DFT results

hydroxylated m-ZrO2(-111) with 4.5 bridging OH/nm², reaction O-H* + MoO2(acac)2 → O-MoO2(acac)* + Hacac (MoO2(acac)2 = bis(acetylacetonato)dioxomolybdenum), 1.33 nm² supercell by optB88-vdW//r2SCAN+rVV10 (remark: r2SCAN+rVV10 missed its lab check on barriers; includes a rearrangement of the surface) → activation barrier (from the adsorbed state) 0.83 eV
wurtzite CoO(0001) with 5.7 bridging OH per nm² (a model of native cobalt oxide), reaction [C2H5O]* + Hf(NMe2)4 → NMe2* + [C2H5O]Hf(NMe2)3 (Hf(NMe2)4 = tetrakis(dimethylamido)hafnium) at a full inhibitor layer of ethanol (bound by EtOH + OH* → C2H5O* + H2O; 5.7 per nm²), lateral cell area 1.40 nm², under 10 Pa of gas by transition-state theory on optB88-vdW//r2SCAN+rVV10 (remark: not checked against measurements; an unconfirmed saddle; other bonds change too; this method nearly closes the oxide's gap; with estimated vibrations) → log10 of the reverse rate constant in s⁻¹ (250 °C) -5.8